{"compound": "vitreous As2Se3", "system": "one H2 molecule, at the bottleneck of one simulation cell, centered 2.2 Å from the nearest atom of the unperturbed glass, shortest guest–host contact H···Se 2.59 Å", "method": "r2SCAN+rVV10", "remark": "a learned potential made the glass; a lower path may be missing", "jump length across the barrier [Å]": 3.0, "largest shift in position of a glass atom from before to after the hop [Å]": 1.3, "single-hop migration barrier from the shallower site (coarser settings) [eV]": 0.09, "ΔE‡ for that one hop from the deeper to the shallower site (coarser settings) [eV]": 0.43}
{"compound": "vitreous GeSe2", "system": "one Kr atom, at the bottleneck of one simulation cell, centered 2 Å from the nearest atom of the unperturbed glass, shortest guest–host contact Kr···Se 3.25 Å", "method": "r2SCAN+rVV10", "remark": "a learned potential made the glass; one of the path's saddles is unconfirmed, so the barrier may be too low", "jump length across the barrier [Å]": 6.7, "largest shift in position of a glass atom from before to after the hop [Å]": 0.8, "single-hop migration barrier from the shallower site (coarser settings) [eV]": 0.13, "ΔE‡ for that one hop from the deeper to the shallower site (coarser settings) [eV]": 1.09}
{"compound": "vitreous TiSi2O6", "system": "one Ne atom, at one cell's bottleneck, in a ring of 3 Ti, 4 Si and 7 O atoms, centred 2.22 Å from the nearest atom of the undisturbed glass, closest contact Ne to O 2.40 Å", "method": "r2SCAN+rVV10", "remark": "a learned potential made the glass", "jump length across the barrier [Å]": 5.3, "largest shift in position of a glass atom from before to after the hop [Å]": 0.2, "single-hop migration barrier from the shallower site (coarser settings) [eV]": 0.32, "ΔE‡ for that one hop from the deeper to the shallower site (coarser settings) [eV]": 0.40}
{"compound": "amorphous SnO2", "system": "one H2O molecule, at one cell's bottleneck, in a ring of 5 Sn and 5 O atoms, centred 0.96 Å from the nearest atom of the undisturbed glass, closest contact H to O 1.33 Å", "method": "r2SCAN+rVV10", "remark": "a learned potential made the glass; bonds of the glass change; for the intact gas, which may also react with the glass; the barrier is only a lower bound for its path", "jump length across the barrier [Å]": 2.1, "largest shift in position of a glass atom from before to after the hop [Å]": 0.7, "single-hop migration barrier from the shallower site (coarser settings) [eV]": 0.12, "ΔE‡ for that one hop from the deeper to the shallower site (coarser settings) [eV]": 1.49}
{"compound": "amorphous GeS2", "system": "one CO2 molecule, at one cell's bottleneck, centred 2.52 Å from the nearest atom of the undisturbed glass, closest contact O to S 2.88 Å", "method": "r2SCAN+rVV10", "remark": "a learned potential made the glass; the barrier is only a lower bound for its path", "jump length across the barrier [Å]": 1.3, "largest shift in position of a glass atom from before to after the hop [Å]": 0.5, "single-hop migration barrier from the shallower site (coarser settings) [eV]": 0.06, "ΔE‡ for that one hop from the deeper to the shallower site (coarser settings) [eV]": 0.07}
{"compound": "vitreous GeO2", "system": "one triplet O2 molecule, at one cell's bottleneck, in a ring of 8 Ge and 8 O atoms, centred 1.44 Å from the nearest atom of the undisturbed glass, closest contact O to O 2.57 Å", "method": "r2SCAN+rVV10", "remark": "a learned potential made the glass; bonds of the glass change; the search can miss sites where the gas takes an electron or reacts; the barrier is only a lower bound for its path", "jump length across the barrier [Å]": 3.0, "largest shift in position of a glass atom from before to after the hop [Å]": 1.3, "single-hop migration barrier from the shallower site (coarser settings) [eV]": 0.00, "ΔE‡ for that one hop from the deeper to the shallower site (coarser settings) [eV]": 1.02}
{"compound": "borosilicate glass with four B to 15 Si (modelled as Si30B8O72)", "system": "one H2O molecule, at one cell's bottleneck, in a ring of 8 Si, 2 B and 10 O atoms, centred 2.21 Å from the nearest atom of the undisturbed glass, closest contact H to O 1.86 Å", "method": "r2SCAN+rVV10", "remark": "the glass is a bond-switching model; a lower path may be missing", "jump length across the barrier [Å]": 3.7, "largest shift in position of a glass atom from before to after the hop [Å]": 1.1, "single-hop migration barrier from the shallower site (coarser settings) [eV]": 0.28, "ΔE‡ for that one hop from the deeper to the shallower site (coarser settings) [eV]": 0.81}
{"compound": "amorphous SiOCN with 11% H (modelled as Si40O40N18C10H14)", "system": "one He atom, at one cell's bottleneck, in a ring of 8 Si, 2 C, 1 N and 5 O atoms, centred 2.14 Å from the nearest atom of the undisturbed glass, closest contact He to H 2.19 Å", "method": "r2SCAN+rVV10", "remark": "the glass is a bond-switching model", "jump length across the barrier [Å]": 8.1, "largest shift in position of a glass atom from before to after the hop [Å]": 0.0, "single-hop migration barrier from the shallower site (coarser settings) [eV]": 0.31, "ΔE‡ for that one hop from the deeper to the shallower site (coarser settings) [eV]": 0.33}